[DFT-r2SCAN] HfCaN2 in R-3m, rhombohedral: ΔHf = -1.05 eV atom⁻¹
[SevenNet-l3i5 (machine-learned potential)] IrRh2Pt in I-4m2: ΔHf = -0.04 eV atom⁻¹
[DFT-HSE06] Ca3Cd in Pm-3m: ΔHf = -0.10 eV atom⁻¹
[PET-OMat-S (machine-learned potential)] ZrTa3Cr8 in P-4m2: ΔHf = -0.11 eV atom⁻¹
[SG4] BiInSb2Te6 in Imm2: ΔHf = -0.09 eV atom⁻¹
[PET-MAD-S 1.6 (machine-learned potential)] PtRh3Ir2Ti2 in Fmmm, orthorhombic: ΔHf = -0.77 eV atom⁻¹
[DFT-PBEsol] VNbTa3N5 in P3m1, trigonal: ΔHf = -1.31 eV atom⁻¹
[DFT (LDA)] K3H3Br2ClI3 in P1, triclinic: ΔHf = -1.22 eV atom⁻¹
[DFT-PBEsol] Ag3CoLa2Si4 in C222, orthorhombic (remark: not the ground state): ΔHf = -0.54 eV atom⁻¹
[DFT (LDA)] Rh3W in P6_3/mmc, hexagonal: ΔHf = -0.31 eV atom⁻¹
[DFT-r2SCAN] Ga8P7As in P3m1: ΔHf = -0.50 eV atom⁻¹
[r²SCAN-L] VLiNaKSe4 in I-4, tetragonal: ΔHf = -1.10 eV atom⁻¹
[DFT-HSE06] VWN in P2/m, monoclinic (remark: doubtful: it includes the strain energy of another functional's geometry): ΔHf = -0.50 eV atom⁻¹
[BLYP] AlGaInBN4 in I-4, tetragonal (remark: doubtful: it includes the strain energy of another functional's geometry): ΔHf = -0.42 eV atom⁻¹
[DFT-PBEsol] Rh2NbW3 in Fmm2, orthorhombic: ΔHf = 0.07 eV atom⁻¹
[DFT-HSE06] ordered Mg0.5Cd0.5O in R-3m, rhombohedral (remark: doubtful: it includes the strain energy of another functional's geometry): ΔHf = -1.89 eV atom⁻¹